Within r²SCAN+rVV10, the etch step (*Si)2(*SiH)Si(OH) + HBr(g) → (*Si)2SiBr(OH) + *SiH2 (HBr breaking the Si-Si dimer bond) on silicon (100)-(2×1) whose dimers each hold one OH and one hydrogen, with all OH on the same side of the row (periodic surface cell, 1.18 nm² in area) is found to have a d(Si–Br) of the new bond in the product of 2.26 Å and a d(Si–H) of the new bond in the product of 1.48 Å.
Within transition-state theory on r²SCAN+rVV10 (no better than guessing on published processes), the initial uptake of trichloro(cyclopentadienyl)hafnium with no inhibitor on amorphous MoO₃ slab model of molybdenum native oxide with 4.1 OH/nm² compared to an amorphous SiO₂ slab with 4.1 OH/nm² (precursor supplied at 10 Pa) (remark: this method missed its lab check on sticking probabilities; first steps on ideal surfaces, not a film's selectivity; one patch of a glass that a learned potential made; the slab has a lower form; this approach missed its lab check on selectivity; uptake on SiO2 may be too low) is found to have a log10 of the uptake rate ratio, surface-oxidized Mo versus SiO₂, 350 °C of 0.3.
a free-standing (001) film of 6 cation layers cut from monoclinic (P21/c) ZrO2 (with 4 H2O taken up on each face per 27 Å² cell) was studied in r²SCAN+rVV10 (remark: not checked against measurements), where its interlayer separation Δz between cation planes 1 and 2 (plane 1 at the surface, two-face average) equals 2.631 Å, its interlayer separation Δz between cation planes 2 and 3 (plane 1 at the surface, two-face average) equals 2.611 Å and its interlayer separation Δz between cation planes 3 and 4 (plane 1 at the surface, two-face average) equals 2.616 Å.
Within HSE06 ΔSCF on r²SCAN+rVV10 geometries, a Cl atom (bonded to Al, and to Hf of the surface) of intact adsorbed AlMe2Cl on clean (1̄11) face of HfO₂ in the monoclinic phase (adsorbed at an areal density of 0.76/nm²) (remark: its lab check passed, but had no case like this) is found to have a Cl 2p3/2 BE (vs. E_vac of the adsorbate-free surface, one-point calibration to experiment) of 204.29 eV.
Within r²SCAN on r²SCAN+rVV10 geometries, the reaction Si-O + H2O → Si-OH + H-O of one molecule with one Si-O bond in ZrSiO₄ (amorphous) (attack on the Si of one SiO4 unit, at a 1.62 Å bond selected for a low-lying product, leaving O shared by 1 Si and 2 Zr at 90° and 171° to that bond) (remark: the same calculation in r2SCAN+rVV10 missed its lab check on reaction energies; a learned potential made the glass; other bonds change too; the search is unsure in glasses with a metal; the attacked bond doesn't fully break) is found to have a reaction energy relative to the gas-phase molecule and the pristine glass (negative = exothermic) of -0.69 eV.
Within HSE06 on r²SCAN geometries, an O atom (bonded to 3 In; 3.84 Å from the defect) at interstitial H (charge -1; as a hydroxyl; nearest metals In at 2.5 Å, In at 2.6 Å, In at 2.8 Å, In at 2.8 Å and Zn at 3.4 Å) in a-InGaZnO (In:Ga:Zn = 10:1:1) (remark: such values missed their lab check; a learned potential made the glass; it may ionize in a larger cell; metals trap two of the electrons, and in HSE06 such forms are almost never as stable as charge +1) is found to have a ¹⁷O quadrupolar coupling constant C_Q of 4.95 MHz.
Within RPBE//rev-vdW-DF2, acac adsorbed on Al-terminated RuAl(100) (acac: acetylacetonate) (remark: the same calculation in rev-vdW-DF2 missed its lab check) is found to have a formation energy E_f with respect to gaseous CH₄, H₂O and H₂ of 4.80 eV.
A Ga atom (bonded to 4 O; 3.48 Å from the defect) at an O vacancy holding one H (charge -1; as H on metal; the missing O was bonded to 2 In and 2 Ga; nearest metals Ga at 1.8 Å, Ga at 2.3 Å, In at 2.5 Å, Zn at 3.4 Å and In at 3.5 Å) in InGaZnO₄ quenched into the amorphous state at 270 K ps⁻¹ was studied in HSE06 on r²SCAN geometries (remark: such values missed their lab check; a learned potential made the glass; the structure isn't a minimum in HSE06; it may ionize in a larger cell; metals trap two of the electrons, and in HSE06 such forms are almost never as stable as charge +1; includes a lasting rearrangement of the glass), where its C_Q (e²qQ/h) of ⁷¹Ga equals 21.9 MHz.
an O vacancy with added NH near the interface of amorphous HfO2 on amorphous In2O3 (2.0 Å into the amorphous HfO2 from interface 1) was studied in DFT (r2SCAN) (remark: one site in one model; a metastable level in HSE06; the passivant doesn't stay bonded at the defect; the same calculation in HSE06 missed its lab check), where its thermodynamic charge-state transition energy (+1/0) measured from the valence band top of amorphous In₂O₃ equals 0.60 eV.
Within r²SCAN+rVV10, the reaction HfCp2Cl2 → C10H9Cl2Hf* + H* (by C-H scission; HfCp2Cl2 = dichlorobis(cyclopentadienyl)hafnium) on bare Cu(111) (0.88 nm² cell) is found to have a C–H separation at the saddle point for the bond that breaks of 1.64 Å, a lower bound on the saddle-point imaginary frequency of 911 cm⁻¹ and a zero-point vibrational energy (ZPVE) correction to the transition-state energy vs separated reactants of -0.21 eV.
Within r²SCAN+rVV10, polar o-ZrO₂ with 6.25% of the cations replaced by Gd and 1.56% of the O sites left vacant as compensation (σ = 0, one Zr₃₀Gd₂O₆₃ SQS supercell, coherent polarization reversal with polar/spacer layer exchange) (remark: this method missed its lab check; real films switch at far lower fields) is found to have a forward-switching intrinsic Ec, from the steepest gradient of the energy–polarization path of 4.9 MV/cm and a theoretical intrinsic coercivity from the steepest slope of the polarization-reversal path, backward of 5.0 MV/cm.
Within r²SCAN+rVV10, near-interface Si dangling bond (back bonds: 2 Si, 1 O) in a Hf₀.₅Zr₀.₅O₂/SiO₂/Si(001) stack (0.5 Å into the Si from interface 4, the lower (001) face of Si against SiO2, total charge 0, reaction: Si• + H2 → Si-H + H) (remark: one path at one site in one model; the released atom ends up bonded, not free; the same calculation in HSE06 missed its lab check) is found to have an activation energy of the forward reaction of 1.08 eV, an activation energy for the reverse reaction, Ea,r of 1.41 eV and an EFS − EIS of -0.34 eV.
Within r²SCAN+rVV10, Pca2₁ HfO₂ with Lu on 3.12% and Ta on 3.12% of the cation sites (σ = 0, one Hf₃₀LuTaO₆₄ SQS supercell, coherent polarization reversal with polar/spacer layer exchange) (remark: another path to the same state is lower) is found to have a transition-state cell volume normalized per cation site of 35.25 Å^3 and a calculated energy band gap (at the transition state) of 4.67 eV.
An O atom (neighbours Ga at 1.85 Å (which has 4 O), In at 2.14 Å (4 O), Zn at 2.14 Å (4 O), Zn at 2.16 Å (5 O); 2.4 Å from the defect) at an O vacancy (charge +2; the missing O was bonded to 1 In, 1 Ga and 2 Zn; nearest metals In at 2.4 Å, Zn at 2.5 Å, Zn at 2.8 Å, Ga at 3.0 Å and Ga at 3.3 Å) in a-InGaZnO (In:Ga:Zn = 1:3:2) (broadening = 1 eV, energy calibrated to expt. ZnO peak) was studied in r²SCAN with half a core hole (remark: not checked against measurements; a learned potential made the glass), where its O K-edge XAS peak cross-section (1st of 4 peaks) equals 1.20 Mb, its maximum cross-section σ_max of O K-edge absorption peak 2 of 4 equals 1.17 Mb, its O K-edge XANES peak cross-section (peak 3 of 4) equals 0.54 Mb and its maximum cross-section of the 4th of 4 peaks in the O K-edge absorption spectrum equals 0.42 Mb.
Within optB88-vdW//rev-vdW-DF2, HCO* on Si-terminated PtSi(011) (setting with b < a < c) (remark: the same calculation in rev-vdW-DF2 missed its lab check) is found to have a formation energy E_f with respect to gaseous CH₄, H₂O and H₂ of 1.44 eV.
t-phase ZrO₂ (space group P42/nmc) with 12.5 cation% Lu and 12.5 cation% Ta (stress-free, Zr₂₄Lu₄Ta₄O₆₄ SQS supercell, one configuration) was studied in DFT (r2SCAN) (remark: the same calculation in r2SCAN+rVV10 missed its lab check), where its ΔE vs. Pca2_1 equals 5.7 meV per formula unit.
Al migration by the vacancy mechanism in MoSi2 in I4/mmm (on Si's site, paired with a vacancy of Si, rich limits set by the pure elements or spontaneous vacancies, ignoring other compounds) was studied in optB86b-vdW on r²SCAN geometries (remark: the same calculation in r2SCAN missed its lab check; may not be converged with the cell's size; diffusion in real samples may be far faster), where its Mo-rich activation energy for diffusion via equilibrium vacancies equals 2.24 eV and its Si-rich activation energy for diffusion via equilibrium vacancies equals 2.93 eV.
Within B2GP-PLYP-D3(BJ)//ωB97X-D3(BJ), the gas-phase dissociative electron attachment e⁻ + Co(tBu-dad) → Co⁻ + tBu-dad (tBu-dad: 1,4-di-tert-butyl-1,4-diazabutadiene) (remark: not checked against measurements; a ground state's spin is unsure) is found to have a thermodynamic threshold energy at 0 K of 1.21 eV.
Within r²SCAN ΔSCF on r²SCAN+rVV10 geometries, a Co atom (in C6H5CoO; bonded to 6 C, and to 3 Ru of the surface) of reacted CoCp(CO)2 (split into C6H5CoO (on Ru) and CO (on Ru)) on pristine ruthenium (0001) substrate (adsorbed at an areal density of 0.99/nm²) (remark: its lab check passed, but had no case like this; its calibration, in a metal, may not carry over; other products may be lower; less sure for a transition metal in a compound) is found to have a Co 2p3/2 core-level binding energy (CLBE, Fermi-level reference, aligned to one measured peak) of 778.75 eV.
Sc_Al at the inversion domain boundary with the IDB* structure on the (101̄0) plane in AlN in P6₃mc (in the q = 0 charge state) was studied in DFT (r2SCAN), where its net atomic charge of Sc from Bader analysis, site nearest the fault plane equals 1.88 e, its shortest interatomic distance from Sc at the site adjacent to the fault plane (closest site) equals 2.026 Å, its Bader charge of Sc far from the fault equals 1.88 e, its nearest-neighbor distance of Sc far from the fault equals 2.035 Å and its defect relaxation volume away from the fault, in the bulk-like region equals 7.2 Å^3.
Within binary-encounter-Bethe (BEB) theory on Hartree-Fock orbitals with an ωB97M-V threshold, gaseous AlMe2(acac) (name: (acetylacetonato)dimethylaluminium) (remark: not checked against measurements) is found to have a maximum total electron-impact ionization cross section of 22.0 Å² and an electron energy at the ionization cross section maximum of 78 eV.
a free-standing (100)-oriented anatase TiO₂ film (I41/amd, 8 cation layers thick) (2×1 supercell, 4 H₂O adsorbed on each surface per 72 Å² cell) was studied in r²SCAN+rVV10 (remark: not checked against measurements; sensitive to the arrangement of H), where its abs. face-to-face vacuum-level offset equals 0.01 eV and its ionization energy shift with respect to the bare film (referenced to the bulk band edge, average of both faces) equals -0.72 eV.
Within DFT (r2SCAN), interstitial H in amorphous In-Ga-O with an In/Ga atomic ratio of 3/1 (q = +1, H attached to an O that binds In at 2.19 Å, 2.29 Å and 2.33 Å, with the second-nearest O 1.8 Å from H) (remark: a learned potential made the glass; this method's wavenumbers just missed their lab check) is found to have a harmonic O–H bond-stretching wavenumber of 3188 cm⁻¹, a bond length d(O-H) of 0.992 Å and a net atomic charge of H from Bader analysis of 0.62 e.
The reaction Si-O + H2 → Si-H + H-O of one molecule with one Si-O bond in amorphous SiO2 (at one 1.62 Å bond picked for a low transition state, with the attacked Si bonded to 4 O, and the leaving O to 2 Si at an angle of 132° to the bond) was studied in transition-state theory on r²SCAN+rVV10 (remark: not checked against measurements; a learned potential made the glass; may be several orders of magnitude too high; no tunnelling or back reaction), where its common logarithm of the rate constant in s⁻¹ at T = 25 °C, given a molecule neighboring the bond equals -25.4 and its log10 per-bond rate (s⁻¹, equilibrated with 1 bar of gas, 25 °C) equals -28.9.
gaseous BMe2(NMe3) (name: dimethyl(trimethylamine)boron) was studied in ωB97M-V//ωB97X-D3(BJ) (remark: not checked against measurements), where its IE_v equals 4.96 eV and its adiabatic IP equals 4.07 eV.
Within HSE06-D3(BJ)//r²SCAN+rVV10, the reaction HfCl4 → HfCl3* + Cl* at a full inhibitor layer of aniline (bound by aniline + OH* → C6H6N* + H2O; 3.6 per nm²) on OH-terminated wz-CoO(0001), 5.7 bridge-bonded OH per nm², a model for cobalt's native oxide (1.40 nm² of surface per supercell) (remark: not checked against measurements; other bonds change too) is found to have a final-state energy with products adsorbed, relative to reactants at infinite separation of -3.39 eV.
The H interstitial paired with a C-for-O substitution in ZrHfO₄ in Pc (+1 charge state, polar o-phase, Hf and Zr ordered on alternate (001) planes, O site with O–Zr = 2.04–2.16 Å (×2) and O–Hf = 2.13 Å (×1)) was studied in DFT (r2SCAN) (remark: such values missed their lab check), where its O 1s initial-state CLS (binding-energy scale, perfect-crystal reference) of one atom at a distance of 1.8 Å from the defect centre equals 1.74 eV, its O 1s initial-state CLS (binding-energy scale, perfect-crystal reference) of one atom at a distance of 2.4 Å from the defect centre equals -0.02 eV, its O 1s binding energy shift from the defect-free crystal in the initial-state approximation, for one atom 2.6 Å from the defect centre (lower value of 2 site types at this distance) equals -0.04 eV, its initial-state ΔEB(O 1s) w.r.t. perfect crystal (one atom at r = 2.6 Å from defect center, higher-valued of 2 site types at this r) equals 0.25 eV, its O 1s initial-state CLS (binding-energy scale, perfect-crystal reference) of one atom at a distance of 2.7 Å from the defect centre equals 0.22 eV and its O 1s binding energy shift from the defect-free crystal in the initial-state approximation, for one atom 2.9 Å from the defect centre (lower value of 2 site types at this distance) equals 0.15 eV.
a neutral Cu atom interacting with a neutral Nb atom in vacuum (lowest-lying state found, central collision (b = 0), energy in the centre-of-mass frame) was studied in scalar-relativistic LDA (remark: not checked against measurements), where its minimum interatomic separation R_min in a collision at 1000 eV equals 0.603 Å and its minimum interatomic separation R_min in a collision at 3000 eV equals 0.4251 Å.
the gas-phase ion-pair formation e⁻ + Sn(OtBu)3 → Sn(OtBu)2⁻ + OtBu⁺ (rearranged) + e⁻ was studied in ωB97M-V//ωB97X-D3(BJ) (remark: not checked against measurements), where its thermodynamic threshold energy at 0 K equals 6.60 eV.
The removal of one surface atom as H2S(g) on monolayer MoS₂ with 8.6 H per nm² adsorbed (periodic surface cell, 1.40 nm² in area) was studied in HSE06//r²SCAN+rVV10 (remark: not checked against measurements; a rebuilt layer, which a real surface needn't reach; an upper bound), where its ΔE_rem (minimum over sites found, any ligands supplied by the surface) equals -0.78 eV.
the chlorine-on-oxygen substitutional defect in amorphous indium-gallium-zinc oxide (In:Ga:Zn molar ratio of 4:1:1) (mean over sites, EF = Ec, versus ½Cl₂ and ½O₂) was studied in DD-PBE0 (remark: a learned potential made the glass; not checked against measurements; some sites trap no further electrons), where its formation energy at charge +1 equals 2.03 eV.
Zr on Rh's site at the 1/2⟨110⟩ 60° dislocation in Rh in Fm-3m (Burgers vector 1/2⟨110⟩, line along ⟨110⟩, glide plane (111), one defect per 8.0 Å of line) was studied in RPBE on PBEsol geometries (remark: the same calculation in r2SCAN missed its lab check in other metals), where its binding energy to the dislocation (positive = attractive) equals 0.66 eV.